Computed values

crystal & symmetry & case & functional & result \\
\hline
AgCuAl & P3m1, No. 156 & at 9 GPa & DFT (PBEsol) & mean density of states in a window of roughly ±0.2 eV centred on E_F 0.283 states/eV per atom; average electron speed at the Fermi level 9.259 10⁵ m/s \\
beta-tin Si & I4₁/amd, No. 141 & - & DFT (PBEsol) & mean density of states in a window of roughly ±0.2 eV centred on E_F 0.357 states/eV per atom; average electron speed at the Fermi level 12.56 10⁵ m/s \\
AgNiSn₂ & P-3m1, No. 164 & - & PBE+rVV10L & mean density of states in a window of roughly ±0.2 eV centred on E_F 0.442 states/eV per atom; average electron speed at the Fermi level 7.581 10⁵ m/s \\
Cr₂Tl & I4/mmm, No. 139 & under biaxial strain of +3% in the (001) plane, other dimensions fixed & DFT (PBEsol) & mean density of states in a window of roughly ±0.2 eV centred on E_F 1.032 states/eV per atom; average electron speed at the Fermi level 2.814 10⁵ m/s; strain energy E_s 30.03 meV/atom; direction-averaged in-plane stress σ_ip (positive for tension) 10.14 GPa \\